When an O atom (bonded to 3 In and 1 Zn; 3.87 Å from the defect) at an O vacancy (charge 0; the missing O was bonded to 2 In and 1 Ga; nearest metals Ga at 1.4 Å, In at 1.7 Å, In at 2.3 Å, Ga at 3.3 Å and Zn at 3.8 Å) in low-density non-crystalline InGaZnO4 (mass density 4.75 g/cm³) is calculated with LAK on r2SCAN geometries (remark: such values missed their lab check; a learned potential made the glass), the ¹⁷O quadrupole coupling C_Q (eQV_zz/h) is -0.82 MHz.
When an O atom (bonded to 2 In and 2 Zn; 3.72 Å from the defect) at an O vacancy holding two H (charge +2; as one H on metal and a hydroxyl; the missing O was bonded to 2 In and 2 Zn; nearest metals In at 2.0 Å, Zn at 2.2 Å, In at 2.4 Å, Zn at 2.7 Å and Zn at 3.1 Å) in a-In–Ga–Zn–O with cation ratio In:Ga:Zn = 3:1:1 is calculated with HSE06 on r2SCAN geometries (remark: such values missed their lab check; a learned potential made the glass; the sign means little, as η is near 1), the ¹⁷O quadrupole coupling C_Q (eQV_zz/h) is 2.80 MHz.